DFT results

(101) α-cristobalite SiO2 bearing 4.9 NH2 groups per nm², etch step (*O)3SiF + HF(g) + NH3(g) → (*O)2SiF2 + *OH + NH3(g) (HF breaking the Si-O back bond, with NH3 as the proton's relay), lateral cell size: 1.63 nm² | r2SCAN+rVV10 (remark: the surface is metastable, as it has a lower form) | Δμ per cell along the outward normal (final minus initial surface, any gaseous product removed): -0.20 e Å
dimerized Ge(100)-(2×1) with one terminal Ge-H bond per dimer atom, etch step (*Ge)2(*GeH)GeH + N2O(g) → (*Ge)2GeH-O-*GeH + N2(g) (N2O inserting O into the Ge-Ge dimer bond), lateral cell size: 1.28 nm² | r2SCAN+rVV10 | transition-state shift in the cell's outward dipole moment, referenced to the surface before the step: -0.10 e Å | Hirshfeld (stockholder) charge of the reacting nitrogen atom in the activated complex: 0.12 e | Hirshfeld (stockholder) charge of the reacting oxygen atom in the activated complex: -0.11 e | Δμ per cell along the outward normal (final minus initial surface, any gaseous product removed): -0.10 e Å